DFT results

Calculations on GaGeO3 [No. 9] (wavelength: 193, thickness: 2000, diameter: 50, bias: 3, gap: HSE06, bands: semilocal) with a photodiode's simulation (drift-diffusion, with HSE06's gap and AMSET on r2SCAN's bands) yield a photodiode bandwidth of 0.32 GHz, a quantum efficiency at 193 nm of 100 %, a bandwidth-efficiency product of 0.32 GHz and a saturation current density of 22.7 A/cm².
Calculations on Na2ZnO2 [No. 14] with a photodiode's simulation (drift-diffusion, with HSE06's gap and AMSET on r2SCAN's bands) yield a photodiode bandwidth of 5.04 GHz, a bandwidth-efficiency product of 5.04 GHz, a saturation current density of 282.4 A/cm² and a quantum efficiency at 193 nm of 100 %.
Calculations on NaSbP2S6 [No. 4] with a photodiode's simulation (drift-diffusion, with HSE06's gap and AMSET on r2SCAN's bands) yield a photodiode bandwidth of 0.24 GHz, a bandwidth-efficiency product of 0.24 GHz, a saturation current density of 24.6 A/cm² and a quantum efficiency at 355 nm of 100 %.
Calculations on Sb2TeSe2 [No. 166] (wavelength: 780, thickness: 2500, diameter: 30, bias: 5, gap: HSE06, bands: semilocal, permittivity: 80) with a photodiode's simulation (drift-diffusion from r2SCAN+rVV10 and HSE06, with an input set by hand) (remark: with an input set by hand) yield a photodiode bandwidth of 6.52 GHz, a quantum efficiency at 780 nm of 100 %, a bandwidth-efficiency product of 6.52 GHz and a saturation current density of 1957.8 A/cm².